Calculated properties

crystal, space group, case, functional, result
Na23Sb7S31, C2, -, r²SCAN, D_calc 2.68 g cm⁻³; energy relative to competing phases 16 meV per atom; E_coh 3.11 eV per atom
Ge3SiO8, P-42_1m, -, r²SCAN, average volume per atom 8.9 Å³/atom
Sc9W4O26, C2/m, -, r2SCAN+U, modulus of rigidity (G) 75 GPa; Young's modulus 197 GPa
BTe, P6_3/mmc, interstitial hydrogen atom, "r2SCAN+rVV10, against HSE06's band edges", donor depth below E_c 1.08 eV; acceptor ionization energy 0.57 eV; depth of the defect's deepest level from the nearer band edge 0.57 eV; H⁺ interstitial formation energy at the valence band edge 1.50 eV